First-principles data

orthorhombic Ru2Si (space group Pnma, #62), Si vacancy by DFT (r2SCAN) (remark: not checked against measurements; its lowest form is Ru vacancy plus Ru on Si's site) → migration volume (along a) 0.8 Å³, Vineyard attempt frequency (along a) 820 THz, magnitude of the saddle's imaginary frequency (along a) 4.4 THz
orthorhombic lutetium monosilicide (LuSi) (space group Cmcm, #63), Lu self-interstitial by DFT (r2SCAN) (remark: not checked against measurements; its lowest form is Lu on Si's site plus Si interstitial) → migration volume (along a) 7.2 Å³, Vineyard attempt frequency (along a) 2.7 THz, magnitude of the saddle's imaginary frequency (along a) 1.0 THz
tetragonal Re2Al (space group I4/mmm, #139), Al self-interstitial by DFT (r2SCAN) (remark: not checked against measurements; a lower path may exist) → migration volume (in the basal plane) -0.8 Å³, Vineyard attempt frequency (in the basal plane) 1.5 THz, magnitude of the saddle's imaginary frequency (in the basal plane) 1.5 THz
tetragonal Ru2Al3 (space group I4/mmm, #139), Ru self-interstitial by DFT (r2SCAN) (remark: not checked against measurements; a lower path may exist; uses lower magnetic states in which it wasn't relaxed) → migration volume (along c) 1.7 Å³, Vineyard attempt frequency (along c) 1.9 THz, magnitude of the saddle's imaginary frequency (along c) 1.5 THz
tetragonal pentamolybdenum trisilicide (Mo5Si3) (space group I4/mcm, #140), Si self-interstitial by DFT (r2SCAN) (remark: not checked against measurements) → migration volume (along c) 1.1 Å³, Vineyard attempt frequency (along c) 0.59 THz, magnitude of the saddle's imaginary frequency (along c) 1.4 THz
NiSi (space group Pnma), interstitial Ni by DFT (r2SCAN) (remark: not checked against measurements) → migration volume (along b) 0.4 Å³, Vineyard attempt frequency (along b) 55 THz, magnitude of the saddle's imaginary frequency (along b) 2.7 THz
cubic IrAl (space group Pm-3m, #221), paired Ir and Al vacancies by DFT (r2SCAN) (remark: not checked against measurements; a lower path may exist) → migration volume 3.0 Å³, Vineyard attempt frequency 170 THz, magnitude of the saddle's imaginary frequency 3.5 THz
hexagonal Al5W (space group P6322, #182), Al vacancy by DFT (r2SCAN) (remark: not checked against measurements) → migration volume (along c) 2.8 Å³, Vineyard attempt frequency (along c) 3.8 THz, magnitude of the saddle's imaginary frequency (along c) 4.0 THz
orthorhombic Ni5Al3 (space group Cmmm, #65), Ni self-interstitial, a < b setting by DFT (r2SCAN) (remark: not checked against measurements) → migration volume (along c) 0.7 Å³, Vineyard attempt frequency (along c) 4.5 THz, magnitude of the saddle's imaginary frequency (along c) 3.0 THz
Al2Ca (space group Fd-3m), Ca vacancy by DFT (r2SCAN) (remark: not checked against measurements) → migration volume 6.8 Å³, Vineyard attempt frequency 2.4 THz, magnitude of the saddle's imaginary frequency 2.5 THz
hexagonal Al3Y (space group P63/mmc, #194), paired Al and Y vacancies by DFT (r2SCAN) (remark: not checked against measurements; a lower path may exist) → migration volume (along c) 5.7 Å³, Vineyard attempt frequency (along c) 9.1 THz, magnitude of the saddle's imaginary frequency (along c) 1.8 THz
orthorhombic scandium monosilicide (ScSi) (space group Cmcm, #63), Si self-interstitial by DFT (r2SCAN) (remark: not checked against measurements) → migration volume (along c) 10.1 Å³, Vineyard attempt frequency (along c) 2.4 THz, magnitude of the saddle's imaginary frequency (along c) 1.4 THz
PdAl (space group P213), Pd on Al's site paired with one Al vacancy by DFT (r2SCAN) (remark: not checked against measurements) → migration volume 4.5 Å³, Vineyard attempt frequency 5.8 THz, magnitude of the saddle's imaginary frequency 3.1 THz
tetragonal vanadium trialuminide (Al3V) (space group I4/mmm, #139), Al self-interstitial, tetragonal D0_22-ordered, space group I4/mmm (No. 139) by DFT (r2SCAN) (remark: not checked against measurements; uses lower magnetic states in which it wasn't relaxed) → migration volume (in the basal plane) 2.0 Å³, Vineyard attempt frequency (in the basal plane) 3.9 THz, magnitude of the saddle's imaginary frequency (in the basal plane) 3.0 THz
orthorhombic Rh2Si (space group Pnma, #62), Rh self-interstitial by DFT (r2SCAN) (remark: not checked against measurements) → migration volume (along b) -0.4 Å³, Vineyard attempt frequency (along b) 4.4 THz, magnitude of the saddle's imaginary frequency (along b) 1.4 THz
orthorhombic dinickel silicide (Ni2Si) (space group Pnma, #62), Si–vacancy pair on the Ni sublattice by DFT (r2SCAN) (remark: not checked against measurements) → migration volume (along a) 3.9 Å³, Vineyard attempt frequency (along a) 3.5 THz, magnitude of the saddle's imaginary frequency (along a) 3.3 THz